First-principles data

formula & space group & system & functional & remark & result \\
\hline
Sr$_6$In$_2$N & Fm$\bar{3}$m, #225 & - & r2SCAN & - & magnetic moment per atom 0.27 μB/atom \\
MgHgZn2S4 & I-42m & - & r2SCAN & - & E$_{form}$ -0.94 eV per atom \\
C36 Laves phase MgNi$_2$ & - & neutral vacant Ni site & r2SCAN & - & change in net spin moment caused by a single vacancy 0.31 μ_B \\
CeNi$_2$Al$_3$ & P6/mmm, #191 & - & r2SCAN & - & ρ$_{calc}$ 5.82 g/cm³; energy above the lowest-energy combination of other phases 13 meV/atom; cohesive energy per atom 4.62 eV per atom; electronic DOS g(E$_F$) 0.66 per eV per atom \\
Lu$_2$GeO$_5$ & C2/c, #15 & - & r2SCAN+rVV10 & - & average volume per atom 13.2 Å³ per atom \\
LaCuSe$_2$ & P2$_1$/c, #14 & - & r2SCAN & - & bulk elastic modulus 63 GPa \\
Ho$_2$Cu$_2$Zn & P4/mbm, #127 & (221) facet & r2SCAN & - & WF 3.21 eV \\
Zn$_6$VO$_4$(PO$_4$)$_3$ & P1, #1 & - & DD-r2SCANH with spin-orbit coupling & - & calculated band gap 7.15 eV \\
Sc$_3$Ir$_4$Zn & P4/mmm, #123 & - & r2SCAN & - & elongation of the crystal's equilibrium form 1; flatness of the equilibrium crystal habit 1; area fraction of the dominant facet family in the Wulff shape 28 %; weighted surface energy γ̄ (Wulff shape) 2.17 J/m²; formation energy of a 5 nm nanoparticle -0.646 eV per atom; equilibrium morphology sphericity 0.95 \\
wolframite-type ScTaO$_4$ & - & - & r2SCAN+rVV10 & - & ρ$_{calc}$ 6.94 g/cm³; cohesive energy per atom 7.49 eV per atom \\
La$_2$NbO$_5$ & C2/m, #12 & - & an optimally tuned hybrid (PBE-based, with a spin-orbit correction) & - & offset of the lowest direct gap above the band gap, calculated with the optimally tuned hybrid 0.02 eV \\
Y$_2$PbO & P4/nmm, #129 & - & HSE06 & - & calculated band gap 0.00 eV \\
gamma′-TiCo$_3$ & - & - & PBEsol & - & bulk elastic modulus 236 GPa \\
Ti$_8$Sn$_4$ON$_3$ & P$\bar{3}$m1, #164 & - & r2SCAN & - & E$_{form}$ -1.22 eV per atom \\
AgAl$_3$As$_2$Te$_2$ & P$\bar{4}$m2, #115 & (114) facet & r2SCAN & on (114), next to Al and Te & r2SCAN E$_{act}$ for surface dissociation of H$_2$ (gas-phase initial state) 0.626 eV; E$_a$(H$_2$* dissociation, r2SCAN) 0.71 eV; r2SCAN saddle-point energy for H$_2$ dissociation 0.63 eV; r2SCAN final-state (FS) energy of H$_2$ split into neighbouring adsorbates 0.32 eV \\
CuAgAu$_2$ & P4/mmm, #123 & (103) facet & LDA & - & surface formation energy 1.36 J/m² \\